First-principles data

[GFN1-xTB (tight binding)] ruthenium cobalt silicide (RuCo3Si8) (Cmmm, no. 65), pressurized to 5 GPa: volume = 14 Å³/atom
[SCAN] iron (Fe) (Fm-3m, no. 225) (remark: doubtful): density of states within about 0.2 eV of the Fermi level = 1.551 states/eV per atom, mean Fermi velocity = 3.830 10⁵ m/s, shear modulus (Hill average) = 193.2 GPa, Young's modulus (Hill average) = 488.6 GPa, elastic constant C11 = 488.9 GPa, elastic constant C12 = 273.8 GPa; vs observed: Fe (bcc, Im-3m): Young's modulus = 211 GPa; Fe (α bcc, Im-3m): shear modulus = 82 GPa
[PBE+U] potassium chromium fluoride (K3CrF7) (P4/mbm, no. 127): volume = 17 Å³/atom
[DFT (PBEsol)] Al4As5Ga3P2 (Cm, no. 8), (010) plane strained biaxially by -1%: hole mass (harmonic mean over directions) = 0.222 m_e, energy relative to the unstrained cell = 2.282 meV/atom, mean in-plane stress, positive in tension = -1.601 GPa
[AM05] FeBO3 (R-3c), on the lattice of ScBO3: largest spin moment on one atom = 4.064 μB; vs observed: unstrained FeBO3 (R-3c): ordered moment = 4.7 μB (for Fe, 77 K)
[DFT (PBEsol)] TiSSe, sheet: work function = 5.4 eV
[LAK] GeO6Si2 (C2, no. 5), (001) plane strained biaxially by +1.2%: calculated band gap = 5.4 eV
[LAK] ordered Si0.5Ge0.5 (R-3m, no. 166): volume = 22 Å³/atom
[DFT-LDA] lanthanum gallium aluminum oxide (La2GaAlO6) (C2/m, no. 12), (001) plane strained biaxially by +1%: lattice constant a = 9.386 Å, lattice constant b = 5.413 Å, lattice constant c = 5.403 Å, density = 7.032 g/cm³, mean distance to the nearest neighbour = 2.000 Å, shortest distance from Al to its first shell of neighbours = 1.890 Å
[DFT (PBEsol)] scandium indium nitride (Sc2InN3) (C2/m, no. 12), strained +3.6% in shear between [010] and [001]: calculated band gap = 1.3 eV
[DFT-LDA] strontium scandium tin oxide (SrSc2SnO6) (R32, no. 155): formation energy = -3.0 eV/atom
[PET-OMAD-S (machine-learned potential)] AgCuAl2 (P2/m), -2.4% biaxial strain in the (001) plane: energy relative to the unstrained cell = 10.74 meV/atom, mean in-plane stress, positive in tension = -5.417 GPa
[DFT (PBE)] TaNbAsP (P3m1): lattice constant a = 3.368 Å, lattice constant c = 6.837 Å, density = 9.388 g/cm³, mean distance to the nearest neighbour = 2.565 Å, shortest distance from As to its first shell of neighbours = 2.633 Å, longest distance from As to its first shell of neighbours = 2.640 Å
[DFT (PBEsol)] indium gallium aluminum arsenide (In3Ga2AlAs6) (P-4m2, no. 115), uniaxial strain ∥ [100]: +3.6%, transverse dimensions constant: energy relative to the unstrained cell = 10.29 meV/atom, uniaxial stress, positive in tension = 3.598 GPa
[rev-vdW-DF2] KInH2O2 (Amm2): calculated smallest direct gap = 1.336 eV
[DFT (PBE)] scandium aluminate (ScAlO3) (C2/m, no. 12), uniaxial strain ∥ [010]: -2%: calculated band gap = 3.9 eV
[PBE+D3(BJ)] WMo3S5Se3 (Pm), +2% uniaxial strain along [010]: static dielectric constant = 13
[DFT-LDA] ordered Hf0.5Zr0.5C (P4/mmm, no. 123), uniaxial strain ∥ [100]: -4.5%, transverse dimensions constant: mean distance to the nearest neighbour = 2.255 Å, shortest distance from Hf to its first shell of neighbours = 2.255 Å, longest distance from Hf to its first shell of neighbours = 2.306 Å
[DFT (PBEsol)] niobium zirconium tungsten nitride (NbZrWN3) (I4mm, no. 107): density of states within about 0.4 eV of the Fermi level = 0.486 states/eV per atom
[DFT-LDA] MoReS2Te2 (Pm, no. 6), pressurized to 8 GPa (remark: doubtful: the average over energy may be far from the value at the Fermi level itself, and can even change the other way): density of states within about 0.4 eV of the Fermi level = 0.244 states/eV per atom
[DFT (PBE)] lead lanthanum tantalum oxide (Pb2LaTaO6) (Pmm2, no. 25) (remark: doubtful): hole mass (harmonic mean over directions) = 1.280 m_e
[HSE06 hybrid DFT] Al2As5B2In4Sb3 (Pm, no. 6) (remark: doubtful: it includes the strain energy of another functional's geometry): energy relative to the Amm2 order = 11.31 meV/atom
[DFT (PBE)] MnWF6 (R-3), +1.6% biaxial strain in the (0001) plane, other dimensions held: calculated band gap = 0.0 eV
[MACE-MPA-0 (machine-learned potential)] intermetallic TiCuSn (P63mc, no. 186), strained +4.5% in shear between [1-100] and [11-20]: energy relative to the unstrained cell = 6.552 meV/atom, shear stress = 2.716 GPa